Formula & Space group & System & Theory & Remark & Surface energy [J/m²] \\
\hline
monoclinic La4Ir2Rh(001) surface & C2/m & 12.6 Å thick & r2SCAN & - & 0.68 \\
tetragonal RuPt4Pd(110) surface & P4/mmm & 7.7 Å thick & rev-vdW-DF2 & doubtful: it includes the strain energy of another functional's geometry & 2.38 \\